DFT results

According to r²SCAN + spin-orbit coupling, electron carriers in 51R-SiC [R3m] has a Seebeck coefficient S at T = 900 K and doping concentration 1e+18 cm⁻³ of -666 μV/K, a Seebeck coefficient S at T = 900 K and doping concentration 1e+19 cm⁻³ of -468 μV/K, a Seebeck coefficient S at T = 900 K and doping concentration 1e+20 cm⁻³ of -273 μV/K and a Seebeck coefficient S at T = 900 K and doping concentration 1e+21 cm⁻³ of -100 μV/K.